MgZrN₂ (R3̄m) by r2SCAN -> strongest Raman line 642 cm-1, strongest Raman line percent of area 79, strongest Raman line efficiency 1500 ×10⁻⁹ per cm per sr, total Raman efficiency 2000 ×10⁻⁹ per cm per sr, mean electronic permittivity 7.69
B1 InAs by r2SCAN -> resistivity at 300 K 34.0 μΩ cm
KYHP₃O₁₀ (P1̄), holes by r2SCAN+SOC (remark: The holes are so heavy that they may hop rather than move in bands, which the calculation assumes) -> Seebeck coefficient at 600 K (doping 1e+18 per cm³) 739 μV/K, Seebeck coefficient at 600 K (doping 1e+19 per cm³) 540 μV/K, Seebeck coefficient at 600 K (doping 1e+20 per cm³) 342 μV/K, Seebeck coefficient at 600 K (doping 1e+21 per cm³) 141 μV/K
L10 FePt by r2SCAN -> mean phonon frequency (Fe) 182 cm-1, mean phonon frequency (Pt) 120 cm-1